crystal & symmetry & theory & result \\
\hline
NbPtCu4 & F-43m & DFT-r2SCAN & electrons per atom (filled shells, Nb 4d) 4.4; band centre from the Fermi level (filled shells, Nb 4d) -3.01 eV; electrons per atom (filled shells, Pt 5d) 9.0; band centre from the Fermi level (filled shells, Pt 5d) -3.77 eV; electrons per atom (filled shells, Cu 3d) 9.7; band centre from the Fermi level (filled shells, Cu 3d) -3.39 eV \\
Rb2PaPu2Se6 & C2/m & DFT-HSE06 & calculated band gap 2.22 eV \\